Computed values

triclinic Sn3TeSeS2 (#2) was studied in PET-OMat-S (machine-learned potential), where its formation energy from the elements equals -0.33 eV atom⁻¹. Within BEEF-vdW, orthorhombic Sr2Pt2GaAl (#72) (remark: doubtful: it includes the strain energy of another functional's geometry) is found to have a formation energy from the elements of -0.81 eV atom⁻¹. orthorhombic PdNiGeSi (#31) was studied in PET-OMat-S (machine-learned potential), where its formation energy from the elements equals -0.38 eV atom⁻¹. Within r2SCAN, BaAg2BiAs (P4/nmm) is found to have a formation energy from the elements of -0.54 eV atom⁻¹.